DFT results

## PbSr$_2$Cs$_3$Cl$_9$ [No. 164]
DFT-PBEsol results
ΔE$_f$: -2.08 eV per atom